[r²SCAN+rVV10] B-doped rocksalt AlN with 4.17% of the cation sites substituted, stress-free, one quasi-random Al46B2N48 cell: crystal volume per cation-sublattice site = 16.46 Å3
[scalar-relativistic PBE0] isolated S⁰–In⁰ atom pair, lowest electronic state found, classical scattering by the repulsive part of the potential, by centre-of-mass energy (remark: not checked against measurements; the basis may hold a barely bound electron too tightly): momentum-transfer cross section at 3000 eV = 0.622 Å²
[scalar-relativistic r²SCAN] isolated Co⁰–I⁰ atom pair, lowest electronic state found: energy of the HOMO with the atoms 2.2 Å apart = -4.71 eV
[PBEsol] 3C-silicon carbide [F-43m, No. 216], complex formed by a N-for-Si substitution and a missing Si atom, in the lowest form on its migration path (remark: a rival form or path lies close; not checked against measurements): lowest principal value of the force dipole tensor at defect charge q = -1, Fermi level at the top of the valence band (positive when it dilates the crystal) = -20.1 eV, middle of the three eigenvalues of the elastic dipole P, charge state q = -1, Fermi level pinned at the VBM, P > 0 for expansion = -18.8 eV, highest principal component of the elastic dipole tensor, P_max (charge state -1, Fermi level at the valence band maximum, positive for expansion of the host) = -5.3 eV